We ran rev-vdW-DF2 on the reaction Al(acac)Cl* → Al(acac)* + Cl* on Al/Cu-terminated η2-CuAl(001) (axes b < c < a) (acac: acetylacetonate) and found that its breaking Al-Cl bond distance at the TS is 3.36 Å, its magnitude of the imaginary frequency at the transition state in the rigid-slab approximation is 18 cm-1, its q_ads(TS), net Bader charge is -2.00 e and its ZPE difference between transition state and initial state is -0.03 eV.